With RPBE + Boltzmann transport, we obtain for LuAlSi [Cmcm] (remark: the same calculation in r2SCAN missed its lab check) an electron mean free path at 295 K, as ρλ over the phonon-limited resistivity (along a) of 10.8 nm, an electron mean free path at 295 K, as ρλ over the phonon-limited resistivity (along b) of 10.6 nm, an electron mean free path at 295 K, as ρλ over the phonon-limited resistivity (along c) of 13.8 nm, a current-weighted electron mean free path at 295 K (along a) of 12.3 nm, a current-weighted electron mean free path at 295 K (along b) of 11.2 nm and a current-weighted electron mean free path at 295 K (along c) of 16.0 nm.
Calculations on Rh on the Hf site (Rh_Hf) in HfZrO4 [P21] (atomically ordered alloy, each species in equilibrium with its pure elemental phase) with hybrid DFT (HSE06) (remark: a hybrid suits this metal reservoir poorly; not checked against measurements) yield a formation energy with Fermi level in mid gap of 8.90 eV, a most stable charge with Fermi level in mid gap of -1 e, a formation energy with Fermi level at valence band top (charge +2) of 8.26 eV, a formation energy with Fermi level at valence band top (charge +1) of 8.72 eV, a formation energy with Fermi level at valence band top (charge 0) of 9.86 eV and a formation energy with Fermi level at valence band top (charge -1) of 11.77 eV.
Calculations on an O atom (in C4H10AlO3; bonded to H, O and Al; donating an H bond to O) of the adsorbed product of the step O-AlEt2* + O3 → O-AlEt(CH2CH2-OOOH)* (earlier: AlEt3 monomer binds at O-H and loses Et as C2H6) on hydroxylated α-Al2O3(0001), with 15.3 bridging OH per nm² (coverage 0.73 per nm²) with r2SCAN+rVV10 (remark: the product may have lower forms) yield a bond length O-H of 1.02 Å, a bond length O-O of 1.45 Å, a bond length O-Al of 2.12 Å, a hydrogen-bond length from H to its acceptor (donated to O) of 1.57 Å and a height above the adsorbate-free surface's top heavy atom of 2.2 Å.
Calculations on an O atom (bonded to 1 In and 2 Ga; 3.53 Å from the defect) at an O vacancy (charge +2; the missing O was bonded to 1 In and 2 Ga; nearest metals Ga at 2.0 Å, Ga at 2.3 Å, In at 2.5 Å, Ga at 2.9 Å and Ga at 3.1 Å) in amorphous indium-gallium oxide (1:2 In:Ga) with DFT (r2SCAN) (remark: not checked against measurements; a learned potential made the glass; without the cell's charged background, about 0.2 eV higher per unit of positive charge; with the core hole its sign may differ) yield an initial-state O 1s binding-energy shift (relative to its element's mean in the defect-free film) of 0.23 eV and an initial-state O 1s binding-energy shift (relative to the same atom without the defect) of 0.08 eV.